Simulation summary

B3LYP-D4/C-PCM predicts that the fourth transition state in the aqueous cleavage of the Ge-O bond of GeF3-OSi(OH)3 (a cluster model of a silicate of Ge) by HCl (3 further explicit waters, etchant at 1 mol/L, its parts already together, associative path; at this point: H transfer) has a Ge–O distance to the leaving group of 2.135 Å and an abs(ν_imag) of 264 cm⁻¹.

B3LYP-D4/C-PCM gives the fourth transition state in the aqueous cleavage of the Ge-O bond of Ge(OH)F2-OSiH3 (a cluster model of SiGe's oxide) by water (3 further explicit waters, in pure water, associative path; at this point: H transfer) a Ge–O distance to the leaving group of 1.938 Å and an abs(ν_imag) of 567 cm⁻¹.

B3LYP-D4/C-PCM predicts that the third intermediate in the aqueous cleavage of the Ge-O bond of Ge(OH)-OGeOH (a cluster model of GeO) by F⁻ (3 further explicit waters, etchant at 1 mol/L, associative path; at this point: adduct) has a Ge–O distance to the leaving group of 2.086 Å.

B3LYP-D4/C-PCM gives the first intermediate in the aqueous cleavage of the Ge-O bond of Ge(OH)F2-OSiH3 (a cluster model of SiGe's oxide) by HF (3 further explicit waters, etchant at 1 mol/L, associative path; at this point: adduct) a Ge–O distance to the leaving group of 1.792 Å.

B3LYP-D4/C-PCM gives the second intermediate in the aqueous cleavage of the Ge-O bond of Ge(OH)3-OSiH3 (a cluster model of SiGe's oxide) by acid hydrolysis with H3O⁺ (4 further explicit waters, etchant at 1 mol/L, associative path; at this point: adduct) a Ge–O distance to the leaving group of 1.964 Å.

B3LYP-D4/C-PCM predicts that the third intermediate in the aqueous cleavage of the Ge-O bond of Ge(OH)3-OGe(OH)3 (a cluster model of GeO2) by acid hydrolysis with H3O⁺ (6 further explicit waters, etchant at 1 mol/L, associative path; at this point: adduct) has a Ge–O distance to the leaving group of 2.147 Å.

ωB97X-D3(BJ) gives the protonolysis reaction GeH(OCH3)3(g) + CH3OH(g) → Ge(OCH3)4(g) + H2(g) a distance between the newly bonded Ge and O atoms in the first product of 1.75 Å, a Ge–O Mayer bond order in the first product (new bond) of 1.08, a Ge Hirshfeld charge (first product) of 0.64 e, a r(H-H) for the newly formed bond in product 2 of 0.76 Å and an order of the new H–H bond in the second reaction product from Mayer analysis of 1.00.

B3LYP-D4/C-PCM gives the fourth intermediate in the aqueous cleavage of the Ge-O bond of Ge(OH)F2-OSiH3 (a cluster model of SiGe's oxide) by H3PO4 (3 further explicit waters, etchant at 1 mol/L, associative path; at this point: adduct) a Ge–O distance to the leaving group of 2.075 Å.